First-principles data

r2SCAN+rVV10 predicts that the band of the twist of CH2 bonded to C and N (mixed with the twist of CH2 bonded to two C; rock of CH2 bonded to C and N; the lower in wavenumber of 2 such; one mode per cell) at the reacting site after the step O-H* + SiMe3(NC4H8) → O-SiMe2(NC4H8)* + CH4 on amorphous SiO2 with 4.1 OH per nm² (1.5 nm² cell) (remark: one small patch, and a learned potential made the glass; the product may have lower forms) has a share of the named motion in the band of 27 %.